Within PET-OMat-S (machine-learned potential), IrCoNi2Al4 [I4mm] is found to have a compression modulus of 175 GPa.